Simulation summary

Q: What does ωB97X-D3(BJ) give for gaseous YMeCl2 (name: dichloro(methyl)yttrium)?
A: The Y-C distance is 2.316 Å, the Y-Cl distance (center to ligand) is 2.454 Å, the C-Y-Cl angle is 116 degrees and the Cl-Y-Cl angle is 128 degrees.

Task: estimate the ωB97X-D3(BJ) result for gaseous YEtCl2 (name: dichloro(ethyl)yttrium).
Answer: Y-C distance (center to ligand) 2.286 Å, Y-Cl distance (center to ligand) 2.461 Å, C-Y-Cl angle 116 degrees and Cl-Y-Cl angle 128 degrees